Calculated properties

According to SOGGA, the rhombohedral TaCoNiSi3(11-20) surface (R3m, no. 160) (5.8 Å thick layer) has a work function of 4.49 eV.

At the r2SCAN meta-GGA level, the rhombohedral dizirconium carbide(11-20) surface (R-3m, no. 166) (5.0 Å thick layer) shows a mean distance to the nearest neighbour of 2.186 Å, a distance between the film's outermost nuclei of 3.246 Å and a shortest distance between two atoms of 2.162 Å.

According to DFT (PBEsol), the (111) surface of CrIr3 (Pm-3m) (6.5 Å film) (remark: doubtful: the cells may be in different spin or electronic states, so their differences needn't come from the stated change) has a net moment of 0.14 μB per atom.

According to r2SCAN meta-GGA, the monoclinic AgAuCuSn(100) surface (P21/m, no. 11) (10.2 Å thick layer) has a mean distance to the nearest neighbour of 2.717 Å, a distance between the film's outermost nuclei of 8.946 Å and a shortest distance between two atoms of 2.640 Å.